{"formula": "Si substituting for C close to the interface between SiO2 and 4H-SiC(1-100)", "case": "on the 4H-SiC side, 5.6 Å from interface 2, site with 4 Si nearest neighbors", "xc": "r2SCAN", "remark": "one site in one model; the same calculation in HSE06 missed its lab check", "spacing of the (q/q−1) and (q+1/q) charge transition levels, U_eff = ε(q/q−1) − ε(q+1/q), at q = +1 [eV]": 0.37}